Relaxed structures from a DFT study of the reaction O-SbCl2* + Se(SiMe3)2 → O-SbCl(Se(SiMe3))* + SiMe3Cl (ligand swap with a co-reactant; following O-H* + SbCl3 → O-SbCl2* + HCl; the grafted Sb is bonded to one O of the surface) on α-cristobalite SiO2(101) with 4.9 single silanols per nm²

They can include metastable forms and reference structures, such as a clean host or a free molecule. Learned potentials proposed many of the starting structures, and made any amorphous part.

A slab (C3ClH24O64SbSeSi33), relaxed in r2SCAN+rVV10 with the first 40 atoms held:
127
Lattice="12.8567 0 0 -2.0524 12.6918 0 0 0 27.5" pbc="T T F"
H 7.08 2.814 6
H 3.353 5.987 6
H -0.375 9.16 6
H 8.755 12.333 6
H 1.73 0.184 6.474
H 10.859 3.357 6.474
H 7.132 6.53 6.474
H 3.405 9.703 6.474
O 5.86 1.102 7.332
O 2.133 4.275 7.332
O 11.262 7.448 7.332
O 7.535 10.621 7.332
Si 6.589 2.542 7.355
Si 2.862 5.715 7.355
Si -0.866 8.888 7.355
Si 8.264 12.061 7.355
Si 2.254 0.294 7.843
O 9.266 0.518 7.774
Si 11.383 3.467 7.843
O 5.539 3.691 7.774
Si 7.656 6.64 7.843
O 1.812 6.864 7.774
Si 3.929 9.813 7.843
O 10.942 10.037 7.774
O 0 2.816 7.898
O 9.129 5.989 7.898
O 5.402 9.162 7.898
O 1.675 12.335 7.898
Si 5.232 0.017 8.345
O 2.383 1.84 8.29
Si 1.505 3.19 8.345
O 11.512 5.013 8.29
Si 10.634 6.363 8.345
O 7.785 8.186 8.29
Si 6.907 9.536 8.345
O 4.058 11.358 8.29
O 7.806 2.577 8.414
O 4.078 5.75 8.414
O 0.351 8.923 8.414
O 9.48 12.096 8.414
Si 10.774 11.236 8.848
Si 9.105 1.718 8.854
O 10.409 2.672 8.865
Si 5.38 4.894 8.851
O 6.682 5.849 8.863
Si 1.65 8.067 8.856
O 2.954 9.019 8.863
O -0.777 12.19 8.867
O 5.248 0.654 9.831
O 1.516 3.792 9.842
O 10.676 7.008 9.82
O 6.946 10.181 9.821
O 10.518 10.649 10.328
O 8.909 1.15 10.354
O 5.202 4.333 10.354
O 1.465 7.508 10.362
O 9.298 5.27 11.213
O 5.507 8.482 11.204
O 1.762 11.666 11.227
Si 4.597 0.39 11.285
O 0.092 2.143 11.34
Si 0.886 3.554 11.305
Si 10.021 6.719 11.258
Si 6.287 9.901 11.26
O -0.129 4.765 11.64
O 8.954 7.879 11.602
O 5.257 11.09 11.613
O 3.596 1.601 11.666
Si 11.055 10.792 11.845
Si 9.405 1.314 11.887
Si 5.708 4.537 11.88
Si 1.954 7.712 11.895
O -0.323 10.166 11.943
O 10.872 0.675 12.09
O 7.186 3.929 12.098
O 3.429 7.1 12.116
O 9.537 2.87 12.308
O 5.812 6.097 12.285
O 2.05 9.268 12.312
Si 1.176 10.632 12.34
O -1.677 12.344 12.28
O 5.768 0.376 12.404
Si 12.416 1.038 12.397
O 2.062 3.588 12.413
Si 8.735 4.268 12.363
O 11.181 6.771 12.385
Si 4.974 7.474 12.362
O 7.449 9.9 12.386
Si 8.752 9.012 12.745
O 8.356 0.528 12.836
Si 3.403 2.758 12.789
O 4.679 3.742 12.832
Si -0.358 5.913 12.759
O 0.922 6.895 12.844
O 10.039 9.989 12.817
Si 5.041 12.211 12.76
O 8.945 4.997 13.811
O 5.177 8.203 13.808
O 1.201 11.358 13.763
O -0.182 1.683 13.876
H 9.844 4.95 14.167
O -0.726 5.232 14.195
H 8.681 7.361 14.246
H 6.066 8.159 14.184
O 8.42 8.287 14.165
H 4.865 10.527 14.236
O 4.775 11.489 14.197
O 3.252 2.131 14.277
H -0.199 8.679 14.288
H -0.238 4.444 14.453
H -0.065 1.062 14.604
H 2.374 1.857 14.565
H -0.974 10.024 15.136
C -0.671 8.981 15.223
H 11.279 8.381 15.348
Sb 2.025 12.036 15.403
H 1.487 6.617 15.844
Cl -0.209 12.604 16.224
Se 2.469 9.813 16.528
Si 0.439 8.691 16.685
C 0.979 6.906 16.766
H 0.104 6.262 16.887
H 1.655 6.726 17.604
H -0.649 10.282 18.231
C -0.396 9.222 18.263
H -1.322 8.656 18.401
H 0.241 9.049 19.132

A slab (C3ClH24O64SbSeSi33), relaxed in r2SCAN+rVV10 with the first 40 atoms held:
127
Lattice="12.8567 0 0 -2.0524 12.6918 0 0 0 27.5" pbc="T T F"
H 7.08 2.814 6
H 3.353 5.987 6
H -0.375 9.16 6
H 8.755 12.333 6
H 1.73 0.184 6.474
H 10.859 3.357 6.474
H 7.132 6.53 6.474
H 3.405 9.703 6.474
O 5.86 1.102 7.332
O 2.133 4.275 7.332
O 11.262 7.448 7.332
O 7.535 10.621 7.332
Si 6.589 2.542 7.355
Si 2.862 5.715 7.355
Si -0.866 8.888 7.355
Si 8.264 12.061 7.355
Si 2.254 0.294 7.843
O 9.266 0.518 7.774
Si 11.383 3.467 7.843
O 5.539 3.691 7.774
Si 7.656 6.64 7.843
O 1.812 6.864 7.774
Si 3.929 9.813 7.843
O 10.942 10.037 7.774
O 0 2.816 7.898
O 9.129 5.989 7.898
O 5.402 9.162 7.898
O 1.675 12.335 7.898
Si 5.232 0.017 8.345
O 2.383 1.84 8.29
Si 1.505 3.19 8.345
O 11.512 5.013 8.29
Si 10.634 6.363 8.345
O 7.785 8.186 8.29
Si 6.907 9.536 8.345
O 4.058 11.358 8.29
O 7.806 2.577 8.414
O 4.078 5.75 8.414
O 0.351 8.923 8.414
O 9.48 12.096 8.414
Si 5.38 4.895 8.849
Si 10.773 11.237 8.849
Si 9.105 1.719 8.854
O 10.409 2.673 8.865
O 6.682 5.849 8.864
Si 1.65 8.066 8.858
O 2.954 9.019 8.863
O -0.775 12.188 8.867
O 5.247 0.645 9.836
O 1.528 3.795 9.84
O 10.677 7.006 9.821
O 6.947 10.18 9.82
O 10.511 10.662 10.333
O 8.903 1.156 10.355
O 5.202 4.333 10.352
O 1.465 7.507 10.365
O 9.286 5.272 11.209
O 5.492 8.494 11.201
O 1.777 11.65 11.249
Si 4.61 0.374 11.294
O 0.117 2.117 11.315
Si 0.892 3.538 11.296
Si 10.021 6.715 11.258
Si 6.286 9.905 11.258
O -0.141 4.736 11.629
O 8.96 7.879 11.604
O 5.264 11.099 11.613
O 3.607 1.584 11.677
Si 9.409 1.321 11.886
Si 5.706 4.551 11.875
Si 1.944 7.698 11.903
O -0.33 10.163 11.933
Si 11.05 10.797 11.852
O 10.881 0.693 12.069
O 7.176 3.932 12.105
O 3.425 7.096 12.125
O 9.532 2.877 12.31
O 5.817 6.111 12.272
O 2.03 9.25 12.337
O -1.676 12.344 12.304
O 5.781 0.377 12.412
Si 12.422 1.042 12.4
O 2.069 3.59 12.405
Si 8.726 4.273 12.363
O 11.182 6.752 12.385
Si 4.969 7.482 12.36
O 7.445 9.894 12.385
Si 1.165 10.62 12.353
Si 8.751 9.01 12.747
O 8.369 0.531 12.84
Si 3.409 2.756 12.77
O 4.66 3.775 12.829
Si -0.364 5.878 12.753
O 0.917 6.86 12.841
O 10.036 9.989 12.821
Si 5.055 12.213 12.769
O 8.935 5.006 13.81
O 5.179 8.204 13.808
O 1.162 11.343 13.776
O -0.235 1.704 13.876
O 3.229 2.024 14.211
H 9.834 4.96 14.166
O -0.722 5.17 14.18
H 8.67 7.352 14.238
H 6.075 8.173 14.17
O 8.415 8.28 14.164
H 4.87 10.527 14.24
O 4.798 11.49 14.204
H -0.365 4.288 14.331
H -0.224 8.651 14.278
H 0.265 1.185 14.518
H 3.011 2.552 14.981
C -0.676 8.934 15.229
H -0.983 9.978 15.168
H 11.277 8.33 15.363
Sb 1.978 12.009 15.423
H 1.513 6.577 15.747
Cl -0.222 12.518 16.315
Se 2.482 9.766 16.49
C 1.029 6.84 16.69
Si 0.467 8.62 16.661
H 0.167 6.18 16.82
H 1.731 6.654 17.505
C -0.341 9.1 18.269
H -0.595 10.16 18.275
H -1.263 8.528 18.406
H 0.314 8.901 19.12

A slab (C3ClH24O64SbSeSi33), relaxed in r2SCAN+rVV10 with the first 40 atoms held:
127
Lattice="12.8567 0 0 -2.0524 12.6918 0 0 0 27.5" pbc="T T F"
H 7.08 2.814 6
H 3.353 5.987 6
H -0.375 9.16 6
H 8.755 12.333 6
H 1.73 0.184 6.474
H 10.859 3.357 6.474
H 7.132 6.53 6.474
H 3.405 9.703 6.474
O 5.86 1.102 7.332
O 2.133 4.275 7.332
O 11.262 7.448 7.332
O 7.535 10.621 7.332
Si 6.589 2.542 7.355
Si 2.862 5.715 7.355
Si -0.866 8.888 7.355
Si 8.264 12.061 7.355
Si 2.254 0.294 7.843
O 9.266 0.518 7.774
Si 11.383 3.467 7.843
O 5.539 3.691 7.774
Si 7.656 6.64 7.843
O 1.812 6.864 7.774
Si 3.929 9.813 7.843
O 10.942 10.037 7.774
O 0 2.816 7.898
O 9.129 5.989 7.898
O 5.402 9.162 7.898
O 1.675 12.335 7.898
Si 5.232 0.017 8.345
O 2.383 1.84 8.29
Si 1.505 3.19 8.345
O 11.512 5.013 8.29
Si 10.634 6.363 8.345
O 7.785 8.186 8.29
Si 6.907 9.536 8.345
O 4.058 11.358 8.29
O 7.806 2.577 8.414
O 4.078 5.75 8.414
O 0.351 8.923 8.414
O 9.48 12.096 8.414
Si 10.776 11.237 8.845
Si 9.106 1.719 8.853
O 10.409 2.675 8.864
Si 5.379 4.894 8.854
O 6.682 5.848 8.863
Si 1.65 8.065 8.854
O 2.952 9.02 8.863
O -0.777 12.192 8.866
O 5.248 0.649 9.832
O 1.504 3.809 9.835
O 10.674 7.011 9.819
O 6.936 10.182 9.822
O 10.543 10.642 10.326
O 8.924 1.147 10.353
O 5.201 4.334 10.36
O 1.462 7.487 10.351
O 9.268 5.311 11.226
O 5.49 8.507 11.22
Si 4.598 0.416 11.29
Si 0.871 3.598 11.3
Si 10.011 6.749 11.259
Si 6.274 9.923 11.265
O 1.73 11.712 11.272
O 0.076 2.19 11.352
O 3.61 1.647 11.642
O -0.134 4.815 11.64
O 8.96 7.929 11.59
O 5.254 11.121 11.617
Si 11.069 10.821 11.842
Si 9.415 1.335 11.886
Si 5.708 4.548 11.886
Si 1.955 7.715 11.879
O -0.319 10.182 12
O 10.882 0.7 12.114
O 7.181 3.935 12.109
O 3.424 7.087 12.108
O 2.08 9.28 12.241
O -1.657 12.381 12.239
O 9.547 2.898 12.279
O 5.816 6.112 12.275
O 5.767 0.406 12.41
Si 12.429 1.066 12.404
O 2.063 3.64 12.391
Si 8.73 4.286 12.367
O 11.163 6.802 12.393
Si 4.963 7.48 12.365
O 7.436 9.926 12.391
Si 1.197 10.63 12.363
Si 8.751 9.053 12.739
O 8.357 0.566 12.834
Si 3.391 2.794 12.766
Si -0.366 5.959 12.766
O 0.91 6.943 12.846
O 10.028 10.046 12.815
Si 5.046 12.244 12.769
O 4.675 3.764 12.851
O 8.945 4.99 13.824
O 5.149 8.193 13.819
O 1.299 11.246 13.83
O -0.135 1.674 13.89
O 3.151 2.124 14.235
H 9.841 4.931 14.184
O -0.733 5.281 14.203
H 6.037 8.159 14.199
O 8.439 8.326 14.163
O 4.808 11.545 14.215
H 8.744 7.417 14.263
H 4.842 10.583 14.274
H -1.053 9.405 14.414
H 2.22 1.98 14.45
H -0.184 4.557 14.518
H 0.072 1.032 14.59
C -0.802 9.153 15.443
H 9.415 11.104 15.443
Sb 1.928 12.198 15.412
H 0.269 8.967 15.509
H -1.322 8.22 15.691
Se -0.455 12.566 16.33
C 9.652 10.775 16.457
H 9.087 9.857 16.642
Cl 2.51 10.2 16.583
Si -1.379 10.443 16.652
H 9.302 11.537 17.157
C -0.955 9.946 18.395
H 0.123 9.825 18.509
H -1.432 8.992 18.638
H -1.294 10.69 19.117

A slab (C3ClH24O64SbSeSi33), relaxed in r2SCAN+rVV10 with the first 40 atoms held:
127
Lattice="12.8567 0 0 -2.0524 12.6918 0 0 0 27.5" pbc="T T F"
H 7.08 2.814 6
H 3.353 5.987 6
H -0.375 9.16 6
H 8.755 12.333 6
H 1.73 0.184 6.474
H 10.859 3.357 6.474
H 7.132 6.53 6.474
H 3.405 9.703 6.474
O 5.86 1.102 7.332
O 2.133 4.275 7.332
O 11.262 7.448 7.332
O 7.535 10.621 7.332
Si 6.589 2.542 7.355
Si 2.862 5.715 7.355
Si -0.866 8.888 7.355
Si 8.264 12.061 7.355
Si 2.254 0.294 7.843
O 9.266 0.518 7.774
Si 11.383 3.467 7.843
O 5.539 3.691 7.774
Si 7.656 6.64 7.843
O 1.812 6.864 7.774
Si 3.929 9.813 7.843
O 10.942 10.037 7.774
O 0 2.816 7.898
O 9.129 5.989 7.898
O 5.402 9.162 7.898
O 1.675 12.335 7.898
Si 5.232 0.017 8.345
O 2.383 1.84 8.29
Si 1.505 3.19 8.345
O 11.512 5.013 8.29
Si 10.634 6.363 8.345
O 7.785 8.186 8.29
Si 6.907 9.536 8.345
O 4.058 11.358 8.29
O 7.806 2.577 8.414
O 4.078 5.75 8.414
O 0.351 8.923 8.414
O 9.48 12.096 8.414
Si 9.105 1.719 8.849
Si 1.646 8.066 8.85
Si 10.776 11.238 8.846
O 10.409 2.672 8.865
Si 5.379 4.895 8.857
O 6.683 5.847 8.864
O 2.956 9.014 8.866
O -0.776 12.192 8.866
O 5.267 0.651 9.833
O 1.54 3.8 9.838
O 10.654 7.006 9.824
O 6.965 10.148 9.835
O 8.908 1.134 10.341
O 1.414 7.499 10.344
O 10.539 10.655 10.329
O 5.191 4.357 10.369
O 1.825 11.615 11.207
Si 4.631 0.354 11.286
O 0.119 2.13 11.3
Si 0.915 3.54 11.297
O 9.303 5.278 11.252
Si 10.028 6.725 11.281
O 5.568 8.437 11.257
Si 6.338 9.861 11.288
O -0.108 4.737 11.643
O 5.301 11.054 11.619
O 3.61 1.543 11.676
O 8.981 7.89 11.663
Si 11.1 10.811 11.836
Si 9.425 1.306 11.864
Si 5.702 4.522 11.9
Si 1.943 7.668 11.862
O -0.283 10.17 11.93
O 10.895 0.659 12.048
O 3.414 7.021 11.996
O 7.184 3.914 12.074
O 9.549 2.86 12.278
O 2.074 9.215 12.308
Si 1.225 10.596 12.325
O -1.629 12.366 12.262
O 5.801 0.335 12.41
Si 12.432 1.04 12.359
O 2.083 3.539 12.413
Si 8.729 4.251 12.373
O 5.777 6.069 12.372
O 11.219 6.762 12.375
Si 4.927 7.444 12.365
O 7.488 9.878 12.422
Si 5.089 12.189 12.75
O 8.394 0.513 12.824
Si 3.417 2.701 12.799
O 4.691 3.686 12.84
Si -0.345 5.882 12.761
O 0.947 6.853 12.846
Si 8.825 9.038 12.805
O 10.09 10.039 12.826
O 1.271 11.335 13.745
O -0.201 1.719 13.833
O 8.879 4.916 13.848
O 5.029 8.238 13.785
H 9.777 5.033 14.183
O -0.713 5.195 14.192
O 4.841 11.467 14.194
O 3.264 2.064 14.284
O 8.728 8.403 14.287
H -0.155 8.609 14.256
H 5.133 10.548 14.264
H -0.288 4.356 14.398
H 8.171 7.629 14.408
H 4.286 8.225 14.404
H 2.395 1.735 14.537
H 12.509 1.152 14.596
C -0.533 8.841 15.251
H -0.831 9.889 15.269
H 11.424 8.238 15.412
Sb 2.214 11.88 15.37
H 1.606 6.371 15.573
Se 2.752 9.525 16.233
Cl 0.085 12.332 16.429
C 1.22 6.657 16.553
Si 0.709 8.452 16.575
H 0.353 6.027 16.766
H 1.985 6.451 17.303
C 0.083 8.943 18.259
H -0.105 10.015 18.312
H -0.857 8.423 18.467
H 0.799 8.68 19.039
